Calculated properties

Sn6CGe5 (No. 1), silicon dopant on a germanium site (SiGe) (site 5 of 5), 1 in 10
functional: LDA
density of states within about 0.4 eV of the Fermi level: 0.155 states/eV per atom

Sc3Rh7P4 (C2/m), neutral P vacancy (5-fold site), 28-atom cell, from the pure elements
functional: HSE06
remark: doubtful: it includes the strain energy of another functional's geometry
defect formation energy: 3.54 eV

TiMo2NbSe8 (No. 25)
functional: rev-vdW-DF2
energy of formation: -0.78 eV/atom

WMo3C4 (Pmn21), (100) surface, 5.8 Å film
functional: r2SCAN
density of states within about 0.2 eV of the Fermi level: 0.517 states/eV per atom

Hf2CN (No. 129), (100)-oriented surface, 8.0 Å film
functional: HSE06
density of states within about 0.2 eV of the Fermi level: 0.292 states/eV per atom

PH4I (No. 129)
functional: PBEsol+D3(BJ)
theoretical widest gap near the Fermi level: 3.727 eV
theoretical gap between filled and empty levels: 3.727 eV

Fe4IrCoSi2 (No. 115), aluminum dopant on a silicon site (AlSi), 1 in 8
functional: PBEsol
substitution energy: 0.08 eV

ordered Hf0.5Zr0.5Si2 (No. 2)
functional: rSCAN
remark: doubtful: it includes the strain energy of another functional's geometry
energy of formation: -0.62 eV/atom

TaNb2VC2 (No. 156), (11-20)-oriented surface, 7.7 Å film
functional: rev-vdW-DF2
work function: 3.63 eV

PdPt3S4 (No. 84), neutral missing sulfur atom (VS), 32-atom cell
functional: HSE06
theoretical widest gap near the Fermi level: 0.702 eV
theoretical gap between filled and empty levels: 0.702 eV

VMoSb4 (Cm), As substituting for Sb (next to 2 Mo, 3 Sb and 1 V), 1 in 24
functional: r2SCAN
substitution energy: -0.41 eV

CoCu2Al2 (No. 160), silicon dopant on an aluminum site (SiAl) (next to 9 Al and 3 Co), 1 in 14
functional: N12
density of states within about 0.4 eV of the Fermi level: 0.643 states/eV per atom
spin polarisation near the Fermi level: -23.48 %
largest spin moment on one atom: 0.815 μB

Be2H3BO5 (No. 1), ultrathin sheet, 1 layer
functional: r2SCAN+rVV10
remark: doubtful
electron affinity: 0.57 eV

Sr3Mg4La (No. 123)
functional: r2SCAN
density of states within about 0.4 eV of the Fermi level: 0.916 states/eV per atom

MgAg2GeO4 (No. 82)
functional: HSE12s
theoretical band gap: 2.22 eV

layered hexagonal MgMoN2, cadmium dopant on a magnesium site (CdMg), 1 in 8
functional: LDA
remark: doubtful: it includes the strain energy of another functional's geometry
substitution energy: 4.44 eV

Co6ZrSi4 (No. 187), neutral hydrogen interstitial defect (H_i), 33-atom cell, from the pure elements
functional: PBEsol
defect formation energy: 0.26 eV

CeRu2CP (No. 63)
functional: PBEsol
volume: 14.6 Å³/atom

MgAg2Cu (No. 139)
functional: TM
remark: doubtful: it includes the strain energy of another functional's geometry
energy of formation: -0.04 eV/atom

Ba3Al2Ge2 (No. 71), (100)-oriented surface, 6.5 Å film
functional: PBEsol
theoretical band gap: 0.00 eV

RhSbS3, tin dopant on a rhodium site (SnRh) in a sheet, 1 in 8
functional: optB86b-vdW
remark: doubtful
work function: 5.14 eV

Fe8Sn (No. 139), (001)-oriented surface, 3.6 Å film
functional: PBEsol
net moment: 2.38 μB/atom

SrIrPdGa2 (P4/nmm), (100) surface, 6.5 Å film
functional: r2SCAN
work function: 3.79 eV

Cs2NaLi2Br5 (C2/m)
functional: PBEsol
mean electron mass: 0.34 m_e